Simulation summary

We ran PBE+SOC on rock-salt HfC in Fm-3m (+1% uniaxial strain along [001]) and found that its volume is 13 Å³ per atom.
When thortveitite-type Mg2P2O7 ((001) biaxial strain, ε∥ = +1.6%, ε⊥ = 0) is calculated with PBEsol, the mean distance to the nearest neighbour is 1.638 Å, the shortest distance from P to its first shell of neighbours is 1.535 Å and the longest distance from P to its first shell of neighbours is 1.587 Å.
When TiSiC2 in R3m is calculated with PBE, the lowest optical phonon at the zone centre (negative if imaginary) is 170.1 cm⁻¹.
When ordered Sn0.75Ge0.25O2 in I-42m (under 10 GPa) is calculated with PBEsol, the change in volume is -4.759 %.